Np1 O8 Pu3 Rb4 [R-3m, no. 166] by r²SCAN shifted to the HSE06 gap → calculated onset above band gap 0.02 eV, onset of direct absorption at 10 per μm 2.01 eV, direct absorption at 589 nm 10 per μm, efficiency of an ideal solar cell 0.5 μm thick by direct absorption 28.3 %